crystal  symmetry  theory  remark  result
CsZr$_3$ON$_3$  Pmn2$_1$, No. 31  DFT (r2SCAN)  -  V/N 14 Å³ per atom
Sr$_2$FeTiO$_6$  Fm-3m, No. 225  DFT (r2SCAN)  the magnetic order is undecided  max. atomic moment 3.25 μB; magnetization 0.00 T; magnitude of the spin polarization at the Fermi level 0.00 %
PbSc$_2$Se$_4$  Pnma, No. 62  r2SCAN+rVV10  -  magnetic moment 0.0 μB/atom
LuZr$_3$N$_4$  Pm-3m, No. 221  DFT (r2SCAN)  -  bulk modulus B 246 GPa